Calculated properties

At the r2SCAN+rVV10 level, the etch step (*O)2(*S)SiF + HF(g) + NH3(g) → (*O)2SiF2 + *SH + NH3(g) (HF breaking the Si-S back bond, with NH3 as the proton's relay; S in place of one of the site's O neighbours) on (101)-oriented α-cristobalite SiO2 with 4.9 single surface silanol groups per square nanometer (1.63 nm² cell) (remark: this method missed its lab check on barriers; a proton is already shared or passed in the adsorbed state) shows a barrier height ΔE‡ above the adsorbed pre-reaction complex of 1.12 eV and an overall reaction barrier, taken as the greatest climb from any state to a later one on the energy profile including desorption of 1.61 eV.